Computed values

LAK gives zinc-blende silicon carbide (remark: doubtful: it includes the strain energy of another functional's geometry) an energy relative to the R3m structure of -0.30 meV/atom.